Simulation summary

r²SCAN+rVV10 predicts that Cs2PbSe2S (C2/m) has a formation energy of -0.9 eV/atom. r²SCAN+rVV10 predicts that TlYTe2 (R-3m) has a field gradient Vzz (Tl) of -3.22 ×10²¹ V/m², a field gradient's asymmetry (Tl) of 0.00, a field gradient Vzz (Y) of -0.39 ×10²¹ V/m², a field gradient's asymmetry (Y) of 0.00, a field gradient Vzz (Te) of 3.35 ×10²¹ V/m² and a field gradient's asymmetry (Te) of 0.00.